Computed values

Q: What does r²SCAN with HSE06 band edges give for the N_{i} defect in Hf3N4 (hafnium(IV) nitride) (C2/m) (Δμ at the growth limit of lowest defect ΔHf) (remark: further charges may be stable)?
A: The E_f(q = +3, EF = E_VBM) is 1.20 eV and the E_f(q = +2, EF = E_VBM) is 1.54 eV.

Task: estimate the r2SCAN result for Mg3Ir3Cu2B (P-62m).
Answer: asymmetry parameter of the electric field gradient at Mg 0.30, electric field gradient (EFG) Vzz at iridium nuclei 10.3 ×10²¹ V/m² and asymmetry parameter of the electric field gradient at Ir 0.68

Q: What does r²SCAN + SOC give for CsCrV2O7 (P2/c)?
A: The Cr orbital moment for magnetization along the c axis is -0.025 μ_B, the V orbital moment for magnetization along the c axis is -0.001 μ_B, the μ_orb of Cr (spins ∥ [1 0 0.24]) is -0.025 μ_B and the μ_orb of V (spins ∥ [1 0 0.24]) is -0.002 μ_B.

Task: estimate the r²SCAN+rVV10 result for Ag3IrI2Cl6 (C2/m).
Answer: electric field gradient (EFG) Vzz at iridium nuclei 6.79 ×10²¹ V/m², asymmetry parameter of the electric field gradient at Ir 0.56, absolute value of the nuclear quadrupole coupling constant of iridium 134 MHz and frequency of the uppermost Ir NQR line 70.4 MHz

Task: estimate the r2SCAN result for Mg4MnO5 (C2/m).
Answer: T_ord (mean field) 127 K, θCW -129 K, magnon bandwidth 14 meV and maximum magnon velocity 6.1 km s⁻¹

Task: estimate the r2SCAN result for MnPd4Au4 (I4/mmm).
Answer: electric field gradient (EFG) Vzz at gold nuclei 6.30 ×10²¹ V/m², asymmetry parameter of the electric field gradient at Au 0.10, absolute value of the nuclear quadrupole coupling constant of gold 83.3 MHz and frequency of the uppermost Au NQR line 41.7 MHz

Task: estimate the r2SCAN result for BaNiPdGe2 (I-4m2).
Answer: stiffness matrix element C44 14.3 GPa

Q: What does HSE06 + SOC give for electrons in Bi3AsSe3 (P21/m)?
A: The thermoelectric power (TEP) at 900 K with doping of 1e+18 per cubic centimetre is -47 μV K⁻¹.

Q: What does r²SCAN + SOC give for hole transport in MgP4O11 (magnesium ultraphosphate) (P21/c) (remark: The holes are so heavy that they may hop rather than move in bands, which the calculation assumes)?
A: The thermoelectric power (TEP) at 300 K with doping of 1e+18 per cubic centimetre is 745 μV K⁻¹, the thermoelectric power (TEP) at 300 K with doping of 1e+19 per cubic centimetre is 546 μV K⁻¹, the thermoelectric power (TEP) at 300 K with doping of 1e+20 per cubic centimetre is 348 μV K⁻¹ and the thermoelectric power (TEP) at 300 K with doping of 1e+21 per cubic centimetre is 146 μV K⁻¹.

Q: What does HSE06 with a spin-orbit shift give for a PbBi2Te4/PtSTe heterobilayer (remark: unreliable, as it has next to no gap)?
A: The computed energy gap of the bottom layer is 1.230 eV and the computed energy gap of the top layer is 0.449 eV.

Task: estimate the r2SCAN result for Y4C2Bi (Cmcm).
Answer: net magnetization 0.00 Bohr magnetons per atom

Task: estimate the r²SCAN with HSE06 band edges result for the Cl_{O} defect in AlV3O9 (C2/c) (Wyckoff position 8f (0.17, 0.04, 0.85), at the chemical potential limit most favorable to the defect) (remark: further charges may be stable).
Answer: formation energy (EF = Eg/2) 0.53 eV

Task: estimate the DD-RSH-CAM result for the Te_{Sb} defect in chalcostibite copper antimony disulfide (remark: further charges may be stable).
Answer: E(−1/+1) - E_VBM 0.96 eV and E_CBM - E(−1/+1) 0.83 eV

Q: What does r2SCAN give for CaYAu2 (P4/mmm)?
A: The electric field gradient (EFG) Vzz at gold nuclei is -2.04 ×10²¹ V/m², the asymmetry parameter of the electric field gradient at Au is 0.00, the absolute value of the nuclear quadrupole coupling constant of gold is 27.0 MHz and the frequency of the uppermost Au NQR line is 13.5 MHz.

Q: What does r2SCAN give for LaPtZn (Pnma)?
A: The electric field gradient (EFG) Vzz at platinum nuclei is 31.3 ×10²¹ V/m² and the asymmetry parameter of the electric field gradient at Pt is 0.53.

Q: What does r2SCAN give for ScNb3(PO4)6 (R3) (temperature: 300 K)?
A: The frequency at which the normalised accumulated lattice thermal conductivity reaches 90% is 255 1/cm.

Q: What does r²SCAN+rVV10 shifted to the HSE06 gap give for Tl2MnSiS4 (P-1)?
A: The n(589 nm, E nearly ⊥ ac) is 2.56, the RI at 589 nm (vibration direction 3° from a) is 2.62 and the 589 nm index of refraction with vibration direction nearly normal to (001) is 2.64.

Q: What does r2SCAN give for Ag7Au2In2 (C2/m)?
A: The electric field gradient (EFG) Vzz at gold nuclei is 13.4 ×10²¹ V/m², the asymmetry parameter of the electric field gradient at Au is 0.04, the absolute value of the nuclear quadrupole coupling constant of gold is 177 MHz and the frequency of the uppermost Au NQR line is 88.6 MHz.

Q: What does r2SCAN give for Sm2ThS5 (Pnma) (remark: 4f levels left out)?
A: The SOC-corrected formation energy is -2.357 eV atom⁻¹.

Task: estimate the r²SCAN+rVV10 result for HgGaBr (P3m1).
Answer: electric field gradient (EFG) Vzz at mercury nuclei 4.24 ×10²¹ V/m², asymmetry parameter of the electric field gradient at Hg 0.00, absolute value of the nuclear quadrupole coupling constant of mercury 39.6 MHz and frequency of the uppermost Hg NQR line 19.8 MHz

Q: What does r²SCAN+rVV10 give for a film of rhombohedral Pt2Te3(0001) on cubic Si(111) (remark: this method failed a lab check: work of separation)?
A: The interface separation energy is 1.15 J m-2.

Q: What does r²SCAN + SOC give for alpha-Ce(SO4)2·4H2O (remark: The undoped crystal's own electrons and holes change the coefficient by 10 μV/K or more up to 10¹⁸ per cm³ at 900 K, and the second set's often at heavier doping and lower temperature too. Those values hang on the gap, and on giving electrons and holes the same relaxation time. r2SCAN usually makes a gap too narrow. HSE06 gives these bands a gap of 2.56 eV; The holes are so heavy that they may hop rather than move in bands, which the calculation assumes)?
A: The intrinsic Seebeck coefficient at 600 K is 1129 μV K⁻¹.

Task: estimate the r²SCAN with HSE06 band edges result for ScAg on a β-Ga2O3(001) substrate (remark: this method failed its lab check).
Answer: Schottky barrier to the conduction band -0.04 eV

Task: estimate the r2SCAN result for the 189Os Mössbauer spectrum of Ca2AgOsO6 (R3).
Answer: osmium nuclear quadrupole coupling e²Qq 6.95 mm/s, electric field gradient (EFG) Vzz at osmium nuclei 9.75 ×10²¹ V/m² and asymmetry parameter of the electric field gradient at Os 0.00

Q: What does HSE06 + SOC give for the Si1−xGex (x = 0.4375)/Si1−xSnx (x = 0.09375) interface (substrate: Si0.75Ge0.25(110)) (remark: the electron barrier from the first layer into the second missed its lab check)?
A: The conduction band offset of the second layer with respect to the first layer is -0.189 eV, the valence band offset of the first layer with respect to the second layer is 0.114 eV and the computed energy gap of the second layer is 0.852 eV.

Task: estimate the r²SCAN + SOC result for Mn2AlB2 (P4/mbm).
Answer: Mn orbital moment for magnetization along the c axis -0.003 μ_B and orbital moment of Mn for a-axis magnetisation 0.005 μ_B

Q: What does r2SCAN give for the Co_{Ti} defect in melt-quenched amorphous TiO2 (average over sites) (remark: the same calculation in HSE06 failed its lab check; a learned potential made the glass)?
A: The E(−2/−1) - E_VBM is 1.93 eV and the E(−3/−2) - E_VBM is 3.10 eV.

Q: What does r²SCAN+U+rVV10 give for HgVBr2 (P2/c)?
A: The electric field gradient (EFG) Vzz at mercury nuclei is 3.92 ×10²¹ V/m², the asymmetry parameter of the electric field gradient at Hg is 0.09, the absolute value of the nuclear quadrupole coupling constant of mercury is 36.7 MHz and the frequency of the uppermost Hg NQR line is 18.4 MHz.

Task: estimate the r2SCAN result for recoil-free γ-ray resonance absorption by iridium-193 in Nb2Ru5Ir (Pbam).
Answer: Mössbauer quadrupole splitting of iridium -0.69 mm/s, electric field gradient (EFG) Vzz at iridium nuclei -4.41 ×10²¹ V/m² and asymmetry parameter of the electric field gradient at Ir 0.32

Task: estimate the r²SCAN with HSE06 band edges result for Al on Ge's site in MgGeTeO6 (P-31c) (in equilibrium with the phases into which the crystal would decompose) (remark: further charges may be stable).
Answer: formation energy (EF = Eg/2) 1.08 eV

Task: estimate the r²SCAN with hybrid band edges result for the a-Hf0.9Si0.1O1.45N0.36–4H-SiC interface (remark: a learned potential made the glass; this method failed a lab check: barrier for electrons).
Answer: conduction band offset of the insulator with respect to the semiconductor 0.575 eV

Task: estimate the r2SCAN result for LiAlSe2 (lithium aluminum selenide) (Pna21) (remark: signs depend on the cell's orientation).
Answer: electro-optic tensor element r42 0.42 pm/V, electro-optic tensor element r23 0.41 pm/V, electro-optic tensor element r51 0.40 pm/V, electro-optic tensor element r13 0.36 pm/V and electro-optic tensor element r33 -0.23 pm/V